Calculated properties

With HISS+SOC, we obtain for the (100) surface of In2AlAs2Sb [I-4m2] (4.3 Å film) an electron affinity of 3.43 eV.
Calculations on a (001) slab of monoclinic ScBiO3 [P2_1/c] (15.0-Å-thick slab) with r²SCAN yield an electron affinity of 2.31 eV.
Calculations on a (001) slab of monoclinic Rb2Te5 [C2/m] (15.3-Å-thick slab) with r2SCAN+rVV10 yield an electron affinity of 2.86 eV.
With HSE06+D3, we obtain for a two-dimensional crystal of monoclinic ZrTeSe4 [P2/m] (1 ML) an electron affinity of 4.51 eV.
With PBEsol, we obtain for a (11-20) slab of trigonal ordered In0.5Al0.5As0.25Sb0.75 [P3m1] (4.4-Å-thick slab) an electron affinity of 3.76 eV.
With LDA, we obtain for a (010) slab of monoclinic strontium disulfide [C2/c] (11.2-Å-thick slab) an electron affinity of 3.22 eV.
Calculations on a (010) slab of monoclinic Y4N2S2Se [C2/m] (3.8-Å-thick slab) with PBEsol yield an electron affinity of 3.20 eV.
With r2SCAN+SOC, we obtain for the (010) surface of CsZnAs [C2/m] (4.2 Å film) an electron affinity of 2.65 eV.
Calculations on the (001) surface of NaAsS2 [C2/c] (13.7 Å film) with TASK yield an electron affinity of 3.19 eV.
With r²SCAN, we obtain for a (100) slab of tetragonal AgCd2AlO4 [I-42m] (7.6-Å-thick slab) an electron affinity of 6.10 eV.
Calculations on a (010) slab of monoclinic CaBiS2Br [C2/m] (6.0-Å-thick slab) with HSE12 yield an electron affinity of 3.57 eV.
Calculations on a (010) slab of monoclinic KGeF3 [P2_1/m] (11.2-Å-thick slab) with HSE06 yield an electron affinity of 1.36 eV.
With rev-vdW-DF2, we obtain for a sheet of CBiO3 [R-3m] (2 layers) an electron affinity of 3.32 eV.
Calculations on a two-dimensional crystal of trigonal cadmium iodide [P-3m1] (1 ML) with LDA yield an electron affinity of 4.15 eV.
With HSE06, we obtain for a (100) slab of orthorhombic ordered In0.6Al0.4P0.2As0.8 [Imm2] (8.3-Å-thick slab) an electron affinity of 3.82 eV.
With PBEsol, we obtain for a (11-20) slab of rhombohedral SrCrF6 [R-3m] (3.6-Å-thick slab) an electron affinity of 6.70 eV.